We ran r2SCAN on CsMgTaO4 (Pna21) and found that its magnetic moment is 0.00 Bohr magnetons per atom. When Tl₂Sn (Cmcm) is calculated with r2SCAN, the magnetic moment is 0.00 Bohr magnetons per atom. When arsenopyrite-type OsAsS is calculated with PBEsol, the magnetic moment is 0.00 Bohr magnetons per atom. We ran r2SCAN+rVV10 on Ge₂S₃ (P3̄1m) and found that its magnetic moment is 0.00 Bohr magnetons per atom. When B2P2O7F2 (P21212) is calculated with r2SCAN, the magnetic moment is 0.00 Bohr magnetons per atom. We ran r2SCAN+rVV10 on ThReN₃ (R3̄c) and found that its magnetic moment is 0.00 Bohr magnetons per atom. When PdGa₅ (I4/mcm) is calculated with r2SCAN, the magnetic moment is 0.00 Bohr magnetons per atom. When K₄MgZnO₄ (I222) is calculated with r2SCAN, the magnetic moment is 0.00 Bohr magnetons per atom.